When N on Si's site near the interface of pseudomorphic Si0.75Ge0.25 on Si(001) (distance from interface 1 into the Si₀.₇₅Ge₀.₂₅: 0.3 Å) is calculated with HISS (remark: one site in one model; shallow levels aren't counted), the stable charge with the Fermi level at the VBM of Si0.75Ge0.25 is 1 e and the stable charge with the Fermi level at the CBM of Si0.75Ge0.25 is -1 e.
We ran HISS on N on Si's site near the interface of SiO2 on Si0.75Ge0.25(001) strained to Si (distance from interface 1 into the Si₀.₇₅Ge₀.₂₅: 8.1 Å) (remark: one site in one model; shallow levels aren't counted) and found that its stable charge with the Fermi level at the VBM of Si0.75Ge0.25 is 1 e and its stable charge with the Fermi level at the CBM of Si0.75Ge0.25 is -1 e.